DFT results

LAK on r²SCAN geometries run on a-InGaZnO4, O atom (bonded to 2 In, 1 Ga and 1 Zn; 3.26 Å from the defect) at an O vacancy (charge +2; the missing O was bonded to 2 In and 1 Zn; nearest metals In at 1.9 Å, In at 2.3 Å, Zn at 2.4 Å, Ga at 3.4 Å and Ga at 3.5 Å) (remark: such values missed their lab check; a learned potential made the glass; includes a lasting rearrangement of the glass) finished: ¹⁷O QCC (C_Q) = 3.49 MHz
HSE06 on r²SCAN geometries run on amorphous In-Ga-Zn oxide (In:Ga:Zn = 5:1:3), Zn atom (neighbours O at 1.91, 1.96 and 1.96 Å; nearest metal Ga at 2.84 Å; 1.73 Å from the defect) at an O vacancy (charge +1; the missing O was bonded to 1 In, 1 Ga and 1 Zn; nearest metals Ga at 1.6 Å, Zn at 1.7 Å, In at 2.3 Å, Zn at 3.4 Å and In at 3.5 Å) (remark: not checked against measurements; a learned potential made the glass; it may ionize in a larger cell; the isotropic part lacks core polarization; this form is never the stable one in HSE06) finished: isotropic ⁶⁷Zn hyperfine coupling constant = 126 MHz, smallest-magnitude principal value of the ⁶⁷Zn hyperfine tensor = 116 MHz, zinc-67 principal hyperfine parameter A of intermediate magnitude = 120 MHz, largest-magnitude principal component of the zinc-67 hyperfine interaction = 144 MHz
binary-encounter-Bethe (BEB) theory on Hartree-Fock orbitals with an ωB97M-V threshold run on gaseous Zr(OtBu)2, name: bis(tert-butoxo)zirconium (remark: not checked against measurements; Hartree-Fock's electronic state may differ from DFT's; spin-contaminated) finished: Maxwell-averaged electron ionisation rate coefficient ⟨σv⟩ at T_e = 2 eV = 2.5e-15 m³/s, Maxwell-averaged electron ionisation rate coefficient ⟨σv⟩ at T_e = 3 eV = 1.1e-14 m³/s, Maxwell-averaged electron ionisation rate coefficient ⟨σv⟩ at T_e = 5 eV = 4.6e-14 m³/s, Maxwell-averaged electron ionisation rate coefficient ⟨σv⟩ at T_e = 10 eV = 2e-13 m³/s
r²SCAN run on single Mg interstitial in low-density amorphous SiO2, Fermi level at mid-gap (remark: not checked against measurements; the glass is a bond-switching model) finished: charge state with the lowest formation energy = 2 e
B2GP-PLYP-D3(BJ)//ωB97X-D3(BJ) run on gas-phase dissociative electron attachment e⁻ + Hf(NHMe)4 → Hf(NHMe)3⁻ + NHMe (remark: not checked against measurements) finished: thermochemical threshold at 0 K = 4.07 eV
r²SCAN with half a core hole run on amorphous 1:3:2 indium-gallium-zinc oxide, O atom (of a hydroxyl; neighbours Zn at 1.97 Å (which has 4 O), In at 2.11 Å (6 O); H at 0.984 Å; 0.98 Å from the defect) at interstitial H (charge +1; as a hydroxyl; nearest metals Zn at 2.5 Å, In at 2.7 Å, Zn at 2.8 Å, Ga at 3.0 Å and Zn at 3.0 Å), 1 eV broadening, energy scale calibrated to ZnO's measured peak (remark: not checked against measurements; a learned potential made the glass) finished: X-ray absorption cross-section σ at O K-edge peak 1 of 2 = 0.63 Mb, σ_abs at O K-edge peak 2 of 2 = 1.72 Mb
RPBE on r²SCAN+rVV10 geometries run on wurtzite-phase AlN(0001) film with top and bottom VN(001) electrodes shorted together, 8 cation planes thick, rock-salt VN strained to fit the film, abrupt single-domain model (remark: the same calculation in HSE06 missed its lab check; the electrode is strained by up to 7.3%; an electrode reconstructed; sensitive to spin) finished: Φ_n (P pointing away from the interface) = 1.70 eV, electron SBH at the interface on the head side of the polarization vector = 1.81 eV, hole Schottky barrier height with polarization pointing away from the interface = 2.64 eV, p-type Schottky barrier with polarisation pointing towards the interface = 2.53 eV
ωB97M-V/SMD//B3LYP-D4 run on aqueous reaction Si(NH2)2(OH)-NH2 + F⁻ (Si–N cleavage, SiN_x cluster model), 3 further explicit waters, etchant at 1 mol/L, associative path (remark: this method missed its lab check; ωB97M-V's Si-N barriers are far below those from measured etch rates) finished: ΔG‡(25 °C, largest rise from reactants or any earlier minimum) = 59.7 kJ/mol, log10 of the reaction rate per bond in 1/s from the Eyring equation at 25 °C with 1 M etchant = 2.3, decimal logarithm of the second-order Eyring rate coefficient per bond in dm³ mol⁻¹ s⁻¹ at 25 °C and infinite dilution = 2.3
B3LYP-D4/C-PCM run on intermediate in the aqueous oxidation of the Si-Si bond of Si(SiH3)2(OH)-SiH3 (a cluster model of silicon) by H2SO5, 3 further explicit waters, etchant at 1 mol/L, its parts already together, multistep oxidation; at this point: adduct finished: distance between the central Si and the leaving Si = 2.366 angstrom
r²SCAN+rVV10 run on acetylacetone (enol) adsorbed on Si0.5Ge0.5(100)-(2×1), with one Cl on each dimer atom, coverage 0.82 per nm², intact (remark: not checked against measurements; one random arrangement of the alloy) finished: binding energy to the surface (negative if bound) = -0.40 eV
optB88-vdW//rev-vdW-DF2 run on AlI3 adsorbed on the mixed aluminum/nickel-terminated (110) face of NiAl already carrying 12.8 aluminum adatoms per square nanometer, 0.94 nm² cell (remark: the same calculation in rev-vdW-DF2 missed its lab check on clean surfaces; it may split as it lands) finished: change in E_ads with respect to the pristine surface (positive = less strongly bound) = 0.09 eV
ωB97M-V//ωB97X-D3(BJ) run on gaseous PO(OH)2, name: dihydroxooxophosphorus finished: O 2p character of the added electron's orbital in the geometry-optimised anion = 47 %, P 3p character of the added electron's orbital in the geometry-optimised anion = 23 %, P 3s character of the added electron's orbital in the geometry-optimised anion = 17 %, H 1s character of the added electron's orbital in the geometry-optimised anion = 6 %, portion of the geometry-optimised anion's extra-electron orbital falling outside the shells occupied in the free atoms = 5 %, root-mean-square (RMS) radius of the orbital occupied by the extra electron in the geometry-optimized anion = 1.7 angstrom